Computed values

At the HSE level, Bi on Si's site next to interstitial N in diamond cubic Si (Fd-3m) (in its lowest form at each charge) shows a transition level above the valence band top at a hydrostatic volume change of -1.5% (+1/0) of 0.366 eV, a transition level above the valence band top at a hydrostatic volume change of +1.5% (+1/0) of 0.349 eV, a transition level above the valence band top at -2% biaxial strain in the (001) plane in the most favourable orientation (+1/0) of 0.490 eV, a transition level above the valence band top at +2% biaxial strain in the (001) plane in the most favourable orientation (+1/0) of 0.256 eV, a transition level above the valence band top at -1% strain under uniaxial stress along [110] in the most favourable orientation (+1/0) of 0.348 eV and a transition level above the valence band top at +1% strain under uniaxial stress along [110] in the most favourable orientation (+1/0) of 0.309 eV.
At the HSE level, a complex of a missing aluminum atom and substitutional nitrogen on the oxygen site in rhombohedral LaAlO3 (R-3c) (in its lowest form at each charge) (remark: rough, as the host's stress is far from linear; the supercell may bias an open shell's anisotropy; not checked against measurements) shows a transition level above the valence band top at a hydrostatic volume change of -1.5% (+2/+1) of 1.706 eV, a transition level above the valence band top at a hydrostatic volume change of +1.5% (+2/+1) of 1.773 eV, a transition level above the valence band top at +2% biaxial strain in the (001) plane (+2/+1) of 1.729 eV, a transition level above the valence band top at -1% strain under uniaxial stress along [100] in the most favourable orientation (+2/+1) of 1.667 eV and a transition level above the valence band top at +1% strain under uniaxial stress along [100] in the most favourable orientation (+2/+1) of 1.735 eV.